Computed values

formula	symmetry	case	theory	remark	result
Pb adatom on free-standing O-doped 1H-WSe$_2$ monolayer (one upper-face Se replaced by O)	-	activated state for permeation through the membrane	r2SCAN+rVV10	-	Δz from the sheet mid-plane (positive upward) -1.67 Å; Bader charge on the Pb atom 0.59 e; Hirshfeld atomic spin moment, Pb 0.12 μ_B; total magnetic moment 0.0 μ_B; d$_{min}$(Pb–Se) 2.48 Å; d$_{min}$(Pb–W) 2.67 Å
gaseous SbH2(NEtMe)	-	name: (ethylmethylamido)dihydridoantimony	binary-encounter-Bethe (BEB) theory on G0W0 levels//ωB97X-D3(BJ)	this method missed its lab check	peak electron-impact TICS 17.1 Å²
bixbyite In$_2$O$_3$	Ia$\bar{3}$	(Mo$_{In}$ + Mg$_{In}$) complex, charge state +2, on the In site with 6 O neighbors at 2.18 Å and the In site with 6 O neighbors at 2.13–2.23 Å	DFT-r2SCAN	such values missed their lab check	O 1s initial-state CLS (binding-energy scale, perfect-crystal reference) of one atom at a distance of 3.0 Å from the defect centre 1.66 eV; oxygen 1s initial-state chemical shift in binding energy, referenced to the perfect lattice and averaged over the 2 atoms in the lower-valued of 2 distinct sets lying 3.5 Å from the centre of the defect 0.04 eV; initial-state O 1s core-level shift (CLS, binding-energy scale) from pristine bulk for one atom in the shell 3.5 Å from the defect center, higher in value of the shell's 2 site classes 1.59 eV
a-InGaZnO$_4$ at a low density of 5.24 g/cm³	-	Ga atom (neighbours O at 1.82, 1.84, 1.84 and 1.87 Å; nearest metal Ga at 3.08 Å; 4.58 Å from the defect) at an O vacancy holding one H (charge 0; as H on metal; the missing O was bonded to 1 In, 1 Ga and 1 Zn; nearest metals In at 1.5 Å, Ga at 1.8 Å, Zn at 2.2 Å, Zn at 3.4 Å and Zn at 3.5 Å)	DFT-r2SCAN	a learned potential made the glass; this form is never the stable one in HSE06	atomic s spin population ρ$_s$ in the PAW sphere 0.004 electrons; atomic p spin population (PAW sphere) 0.004 electrons; d spin density integrated over the atom's PAW sphere 0.001 electrons
cubic Y$_2$O$_3$	Ia$\bar{3}$	(Hf$_{Y}$ + Ca$_{Y}$) complex, charge 0, on the Y site with 6 O at 2.25 to 2.33 Å and the Y site with 6 O at 2.28 Å, atom: Hf with 6 O at 2.05 to 2.21 Å, part of the defect	r2SCAN ΔSCF	such values missed their lab check, which had only other elements; the frozen core may make Hf's shifts 10 to 20% too large	Hf 4f XPS chemical shift vs. Hf on the Y site (q = +1) -0.36 eV; initial-state contribution to the Hf 4f core-level shift relative to substitutional Hf on the Y site in charge state +1 -0.36 eV; final-state component of the Hf 4f CLS (vs. Hf_Y with q = +1) 0.00 eV
β-SiC	-	(V$_{Si}$ + O$_{C}$) complex, ground-state configuration in each charge state	DFT-HSE06	not checked against measurements	min eig(P$_{ij}$), elastic dipole tensor, q = +1, E$_F$ − E$_{VBM}$ = 0 (positive for expansion) -4.2 eV; middle eigenvalue of the elastic dipole tensor, charge state +1, E$_F$ at the valence band maximum (positive for lattice expansion) -1.7 eV; maximum eigenvalue of the elastic dipole tensor P$_{ij}$ for q = +1 and E$_F$ = E$_{VBM}$ (positive = expansive) 7.6 eV
reaction Hf(CH3O)(MeCp)2(CH3)* + H* → Hf(CH3O)(MeCp)2* + CH4* on Hf/N-terminated HfN(100)	-	-	optB88-vdW//rev-vdW-DF2	the same calculation in rev-vdW-DF2 missed its lab check; the barrier may be far too high, as the path may not begin at the reactant's lowest pose	E$_{act}$ vs. separately adsorbed reactants 2.37 eV
hydroxylated anatase TiO$_2$(001) surface (4.7 terminal OH/nm²)	-	C atom (in C6H15O3Ti; bonded to 3 H and C; one of 3 alike) of the adsorbed product of the step O-H* + Ti(OEt)4 → O-Ti(OEt)3* + EtOH, surface coverage 0.78 nm⁻²	r2SCAN+rVV10	the real surface's full reconstruction is left out; the product may have lower forms	length of the C–H bond 1.09 Å; internuclear distance of the carbon-carbon bond 1.51 Å; vertical offset Δz from the highest non-H atom of the pre-adsorption surface 2.7 Å
intermediate of the gas-phase ligand exchange Cu(dmap)2 + SiH2I2 → Cu(dmap)I + SiH2IOCH(CH2N(CH3)2)(CH3)	-	doublet, with both the old and the new bonds; dmap: 1-dimethylamino-2-propoxide	ωB97X-D3(BJ)	-	Cu-O internuclear distance for the bond broken in going from reactants to products 2.04 Å; Mayer bond order of the Cu–O bond broken in the reaction 0.75; Si-I internuclear distance for the bond broken in going from reactants to products 2.50 Å; Mayer bond order of the Si–I bond broken in the reaction 0.96; copper–iodine distance for the bond that the reaction forms 2.82 Å; Cu–I Mayer BO (bond made in the reaction) 0.35
an O vacancy near the interface of Al2O3/SiO2 on Si(001)	-	2.6 Å into the amorphous SiO2 from interface 4, the lower (001) face of Si against SiO2, at a site bonded to 2 Si	DFT-HSE06	one site in one model; the defect moves or rebonds away from this site; this method missed its lab check	isotropic hyperfine coupling constant A$_{iso}$ of the 29Si nucleus with the most spin density, charge state +1 -484.0 MHz
amorphous oxide with a metal composition of In:Ga:Zn = 3:1:2	-	In atom (bonded to 6 O; 3.91 Å from the defect) at an O vacancy (charge +2; the missing O was bonded to 2 In, 1 Ga and 1 Zn; nearest metals In at 2.0 Å, Ga at 2.1 Å, In at 2.6 Å, Zn at 2.8 Å and Zn at 3.2 Å)	HSE06 on r2SCAN geometries	such values missed their lab check, which had only other elements; a learned potential made the glass; includes a lasting rearrangement of the glass	¹¹⁵In NQCC (C_Q) 125 MHz
ZnTe	F$\bar{4}$3m	mode I cleavage on (100), fracture surfaces ending in Zn and Te layers respectively, originally 1.53 Å apart	HSE06 on r2SCAN geometries	not checked against measurements; the clean faces are a reconstruction, which may need heat to form; may depend on the slab's thickness	ideal work of separation to form two surfaces relaxed with (1×1) periodicity 2.55 J m-2